Calculated properties

harmonic transition-state theory on RPBE//rev-vdW-DF2 predicts that H atom transfer from adsorbed CH3OH to the Si-terminated CoSi2(111) surface, leaving CH2OH* has a decadic logarithm of the forward rate coefficient in s⁻¹ at 200 °C of -3.2, a decadic logarithm of the forward rate coefficient in s⁻¹ at 300 °C of -0.6, a decadic logarithm of the forward rate coefficient in s⁻¹ at 400 °C of 1.2, a log10 of the backward rate constant in site⁻¹ s⁻¹ at 300 °C and unit coverages of 0.6 and a log10 of the reactive sticking coefficient at 300 °C of -16.8.
DFT-r2SCAN predicts that the Σ19 (331)[1-10] symmetric tilt grain boundary in diamond-cubic Si has a largest interstitial void radius, measured to the nearest nucleus of 2.69 Å.